- OsSi (Pm-3m), free-standing 1.46 nm thick (110) film, 7 atomic layers: PBEsol on rescaled r2SCAN geometries density of states at the Fermi level 0.368 states/(eV atom)
- titanium disilicide (TiSi2) (Fddd), randomly distributed substitutional Ru on Ti sites, 9% of Ti sites, equivalent to 2.9 per 100 total lattice sites: LDA on PBEsol geometries density of states at the Fermi level 0.32 states/(eV atom)
- W (Im-3m), randomly placed Cu atoms on W sites, 6.0 per 100 lattice sites: r2SCAN on PBEsol geometries density of states at the Fermi level 0.44 states/(eV atom)